At the rev-vdW-DF2 level, the band of the umbrella of CH3 bonded to Al and Hf (one mode per cell) at the reacting site after the step O-H* + AlMe3 → O-AlMe2* + CH4 on HfO₂(1̄11) (monoclinic, hydroxylated, terminal OH 2.3/nm², bridging OH 2.3/nm²) (1.3 nm² cell) (remark: such values missed their lab check in r2SCAN+rVV10; the product may have lower forms) shows a harmonic frequency ω of 1229 cm⁻¹.
At the PBEsol level, the band of the bend of OH bonded to Al (mixed with the Al-O stretch of OH bonded to Al; 4 modes per cell) at the reacting site before the step O-H* + MoO2Cl2 → O-MoO2Cl* + HCl on AlN(101̄0) passivated with one OH group on every outermost Al and one H atom on every outermost N (0.9 nm² cell) shows an intensity-weighted band center in the harmonic approximation of 827 cm⁻¹.
At the rev-vdW-DF2 level, the band of the C-C stretch of CH bonded to two C (mixed with the bend of CH bonded to two C; the 2nd highest in wavenumber of 3 such; one mode per cell) at the reacting site after the step N-H* + SiPh(OMe)3 → N-SiPh(OMe)2* + MeOH on β-Si3N4(0001) with 6.0 NH2 and 6.0 NH per nm² (1.5 nm² cell) (remark: such values missed their lab check in r2SCAN+rVV10; the product may have lower forms) shows a harmonic frequency ω of 1292 cm⁻¹.
According to r2SCAN+rVV10, a loss peak (mostly the O-H stretch of hydrogen-bonded OH bonded to Si) in the infrared difference spectrum (after less before, reacting groups only, field normal to the surface, 20 cm-1 line width) of the step O-H* + O-Ru(C5H5)* → (O)2Ru* + CpH (earlier: RuCp2 binds at O-H and loses Cp as CpH) on amorphous SiO2 with 4.1 OH per nm² (1.5 nm² cell) (remark: such values missed their lab check in r2SCAN+rVV10; one small patch, and a learned potential made the glass; the product may have lower forms) has a harmonic frequency ω of 3510 cm⁻¹.